Simulation summary

[r2SCAN meta-GGA] Th2PO2I (P4mm): bulk modulus = 47 GPa
[GGA-PBEsol] SnGe (F222), -2.4% biaxial strain in the (100) plane: mean density of states in a window of roughly ±0.2 eV centred on EF = 0.423 states/eV per atom, direction-averaged in-plane stress σip (positive for tension) = -3.094 GPa